First-principles data

vdW-DF2 predicts that Al4Zr2C5 (space group R-3m) (-1.5% biaxial strain in the (10-10) plane) has a density of states within about 0.4 eV of the Fermi level of 0.165 states/eV per atom. RPA@PBEsol predicts that NbMnAl (space group P63/mmc, hexagonal) (opposite spins on successive (0001) layers) (remark: doubtful: it includes the strain energy of another functional's geometry) has an energy relative to the ferromagnetic start of 302.6 meV per Mn atom. HISS gives MoPdPt (space group Cmmm, orthorhombic) an elastic Debye temperature of 382.8 K. hybrid DFT (HSE06) gives Bi2WO6 (space group C2/m, monoclinic) a calculated band gap of 3.10 eV. WC gives BaYPt4 (space group F-43m, cubic) a volume of 19.5 Å³/atom. GW (G₀W₀@r2SCAN) gives KBaP (space group F-43m, cubic) a calculated smallest direct gap of 2.270 eV. rev-vdW-DF2 predicts that Sn2PtS6 (space group P-3m1, trigonal) has a hole mass (harmonic mean over directions) of 1.925 m_e. PET-OMAD-S (machine-learned potential) predicts that WNb6 (space group C2/m, monoclinic) (remark: without LO-TO splitting) has a highest zone-center phonon of 193 cm-1.